DFT (PBEsol) gives YSc3InN5 (space group Cm) (under biaxial strain of -1.5% in the (010) plane, other dimensions fixed) a mean nearest-neighbour distance of 2.221 Å, a minimum first-shell distance around In of 2.230 Å and a distance from indium to the furthest atom in its first coordination sphere of 2.356 Å.
DFT (PBEsol) predicts that CdHg5Te6 (space group P31m) (+0.75% [1-100]/[0001] shear strain) has a mean nearest-neighbour distance of 2.818 Å, a minimum first-shell distance around Hg of 2.819 Å and a distance from mercury to the furthest atom in its first coordination sphere of 2.827 Å.